Computed values

| crystal | symmetry | system | theory | remark | result | measured |
|---|---|---|---|---|---|---|
| ordered YAs0.5P0.25Sb0.25 | No. 65 | - | PBEsol | - | calculated E_gap 0.00 eV | - |
| ordered GaSe0.625S0.375 | No. 156 | neutral selenium vacancy (site 4 of 5), 48-atom cell, from the pure elements | LDA | doubtful: it includes the strain energy of another functional's geometry | energy of formation 2.72 eV | - |
| ordered Cd0.2Zn0.8Se0.4Te0.6 | No. 8 | neutral zinc vacancy (site 3 of 4), 30-atom cell | PBEsol | - | average outward displacement of the defect's nearest neighbors -0.225 Å; largest displacement of a host atom 0.248 Å | - |
| (100) CdHg2SeO6 surface | No. 2 | 11.9 Å film | mBEEF | doubtful: it includes the strain energy of another functional's geometry | surface formation energy 0.65 J m-2 | - |
| Mg3Y3Au2Cu | P31m | neutral Cu-on-Mg antisite, 27-atom cell | r2SCAN | - | N(E) within ~0.4 eV of EF 0.731 states/eV per atom | - |
| HfZr2Co3 | No. 164 | manganese substitutional on zirconium (site 1 of 3), 1 in 12 | r2SCAN | - | unit-cell parameter a 4.495 Å; c-axis length 11.02 Å; average nearest-neighbor distance at the 8-coordinate dopant site 2.741 Å; change in cell volume per atom -1.494 % | - |
| (100) TaNi7As2 surface | No. 139 | 5.5 Å film | r2SCAN | - | surface formation energy 1.86 J m-2 | - |
| Pb5CdSe6 | C2/m | - | MACE-MPA-0 (machine-learned potential) | without LO-TO splitting | top zone-centre optical mode 141 1/cm | - |
| CrN | No. 139 | manganese substitutional on chromium, 1 in 16 | M11 | doubtful: the k-mesh, or the interpolation on it, may be too coarse | calculated energy gap between occupied and unoccupied states 0.000 eV | - |
| Mn2FeCo | No. 119 | - | MEAM (force field) | - | B0 168 GPa | - |
| YTa7Se4 | C2/m | close pair | r2SCAN | - | N(E) within ~0.4 eV of EF 0.535 states/eV per atom | - |
| Hf3RuCu2 | No. 123 | neutral ruthenium-on-copper antisite, 24-atom cell | PBEsol | - | N(E) within ~0.4 eV of EF 0.729 states/eV per atom | - |
| TaNb3W2C3 | No. 156 | neutral tantalum-on-tungsten antisite (site 1 of 2), 36-atom cell | HSE06 | - | N(E) within ~0.4 eV of EF 0.298 states/eV per atom | - |
| (10-10) Y2ZrZn3 surface | No. 164 | 4.2 Å film | MGGAC | - | N(E) within ~0.2 eV of EF 1.113 states/eV per atom | - |
| VW4Si3 | I4/mcm | (100) surface, 9.6 Å film | HSE06 | - | workfunction 4.79 eV | - |
| CaPtSi | No. 198 | - | r2SCAN | - | unit-cell parameter a 6.344 Å | a = 6.32 Å (LaIrSi type) |
| Cd5ZnTe6 | R3 | - | r2SCAN | - | unit-cell parameter a 7.927 Å; c-axis length 22.53 Å | - |
| Rb2TeSe2 | Cmc21 | - | PBEsol | - | atomic volume 33.1 Å3/atom | - |
| (100) InGa2As2Sb surface | No. 44 | 4.2 Å film | PBEsol+D3 | - | valence band maximum below the vacuum level 4.95 eV | - |
| half-Heusler ZrPdGe | F-43m | Sc substituting for Zr, 1 in 8 | HSE06 | doubtful: it includes the strain energy of another functional's geometry | substitution energy E_sub 0.24 eV | - |
| ordered Ge0.75Si0.25 | No. 148 | neutral silicon vacancy, 64-atom cell, Si-rich | r2SCAN | - | energy of formation 0.99 eV | - |
| (010) K4ThO4 surface | No. 12 | 7.5 Å film | SevenNet-0 (machine-learned potential) | - | surface formation energy 0.48 J m-2 | - |
| BaAgInP2 | C2/m | (110) surface, 8.1 Å film | MS-B86bl | - | electron affinity (EA) 2.22 eV | - |
| Mn3Fe3Co | R3m | (11-20) surface, 4.9 Å film | PBEsol | not the ground state; doubtful | workfunction 4.17 eV | - |
| (100) HfSe surface | No. 109 | 7.0 Å film | r2SCAN | - | surface formation energy 1.38 J m-2 | - |
| monoclinic LaVO4 | - | indium substitutional on vanadium, 25% In | r2SCAN | doubtful: two programs disagree under PBEsol | total magnetic moment per cell 2 μ_B; maximum spin magnetic moment on a single atom 0.885 μ_B | - |
| ThSi2-type YSi2 | - | bismuth substitutional on silicon, 1 in 20 | r2SCAN | - | substitution energy E_sub 1.79 eV | - |
| Co2PtNiCu4 | No. 156 | - | HISS | - | net magnetic moment μ 0.61 μ_B/atom | - |
| (100) Ca2BiF surface | No. 14 | 8.8 Å film | PBEsol | - | calculated E_gap 0.83 eV | - |
| BaIr2Sn2 | No. 139 | - | PBEsol | - | N(E) within ~0.2 eV of EF 0.358 states/eV per atom | - |
| Y5NiAu4 | No. 123 | - | SevenNet-l3i5 (machine-learned potential) | - | lowest ω_opt(Γ) (< 0 if imaginary) 12.10 1/cm | - |
| ordered W0.5Mo0.5AsBr | No. 156 | neutral molybdenum-on-tungsten antisite, 24-atom cell | DSH | - | calculated largest energy gap near the Fermi level 0.934 eV; calculated energy gap between occupied and unoccupied states 0.934 eV | - |